crystal	space group	system	functional	lowest zone-center optical phonon frequency (negative if imaginary) [1/cm]
Al2InGaO6	P-3m1	-	MACE-MPA-0+D3(BJ) (machine-learned potential)	96.11
CCrNTa	No. 25	-	SevenNet-0 (machine-learned potential)	52.80
Rb2AgI3 (rubidium silver iodide)	No. 164	-	MACE-MPA-0 (machine-learned potential)	15.54
Ga2SSe	-	2D form	PBEsol	60.41
antiperovskite Ca3OPb	No. 221	-	PBEsol	103.5
niobium monophosphide	No. 109	-	revPBE	178.1
intermetallic CoMo2	No. 69	-	MACE-MPA-0 (machine-learned potential)	96.89
intermetallic TiTa2Al9	No. 69	(001) plane strained biaxially by +0.5%	EAM (force field)	-28.43
RbAgI2 (rubidium silver iodide)	No. 164	P = 1 GPa	r2SCAN	48.76
GeSi	No. 156	(0001) plane strained biaxially by +1.6%	optB88-vdW	55.72
In3Ga2AlAs6 (indium gallium aluminum arsenide)	No. 115	-	PBEsol	42.53
wurtzite BP	P63mc	at 10 GPa	WC	202.6
WZ aluminium arsenide	-	-	PBEsol	67.13
AsIn3PSb	No. 44	-	r2SCAN	41.21
titanium monosilicide	No. 65	strained +3.38% in shear between [010] and [001]	r2SCAN	141.5
GeO3Ti	No. 148	-	PBE	112.6
lead dichloride	-	2D form	PBE	71.90
CGeOPb	No. 156	-	SevenNet-0 (machine-learned potential)	91.53
intermetallic ZnAl	No. 166	in the CdAl lattice	PBE	33.71
Ge7Si	Pmm2	-	Tersoff (force field)	109.7
intermetallic TiCoPtAl	No. 99	-	PBEsol	131.9
SrCaCd4As4 (strontium calcium cadmium arsenide)	No. 12	-	PET-OMAD-S (machine-learned potential)	44.82
trigonal elemental selenium	No. 154	P = 4 GPa	PBE+D3	143.0
A15 IrTi3	-	under uniaxial strain of -2.4% in the [111] direction	PET-MAD-S 1.6 (machine-learned potential)	120.7
C2NbSi	No. 156	-	MACE-MPA-0 (machine-learned potential)	27.08
CaCdGeSe3	No. 174	-	PET-OMat-S (machine-learned potential)	-133.1
CaSrSn2O6 (calcium strontium tin oxide)	No. 123	P = 4 GPa	rigid-ion Morse (force field)	-169.0
trigonal tellurium	-	-	SCAN	78.06
A15 PbV3	No. 223	-	r2SCAN	66.70
osbornite (titanium mononitride)	-	-4.5% (001) biaxial strain, out-of-plane dimension fixed	revPBE	486.2
HfTiS4	P2/m	+0.75% shear strain between [010] and [001]	rev-vdW-DF2	-82.39
C4Si3Sn	No. 215	under uniaxial strain of +1% in the [111] direction	GFN1-xTB (tight binding)	188.0